Calculated properties

Within RPBE ΔSCF on r²SCAN+rVV10 geometries, a surface Ir atom (bonded to H and 9 Ir; level with the adsorbate-free surface's top heavy atom; one of 2 alike) beside reacted SiH2(NHtBu)2 (split into C8H20N2Si (on Ir) and 2 × H (on Ir)) on bare Ir(111) (coverage 0.63 per nm²) (remark: its lab check passed, but had no case like this; other products may be lower) is found to have a core-level Ir 4f7/2 binding energy (from the Fermi level, calibrated to one measured line) of 60.35 eV and a core-level Ir 4f7/2 binding-energy shift (relative to the substrate's own line) of -0.46 eV.